| crystal | symmetry | theory | remark | ΔH<sub>f</sub> [eV per atom] | experimental value |
|---|---|---|---|---|---|
| GeSi<sub>2</sub>N<sub>4</sub> | Pm | GGA-PBEsol | doubtful: it includes the strain energy of another functional's geometry | -0.88 | - |
| Y<sub>2</sub>Mg<sub>3</sub>Cd<sub>5</sub> | Amm2 | r²SCAN | - | -0.12 | - |
| zinc-blende MoN | - | PW91 | doubtful: it includes the strain energy of another functional's geometry | -0.12 | MoN (phase not stated): formation enthalpy = -17 kcal/mol |
| TaVN<sub>2</sub> | P4/mmm | SCAN | doubtful: it includes the strain energy of another functional's geometry | -1.06 | - |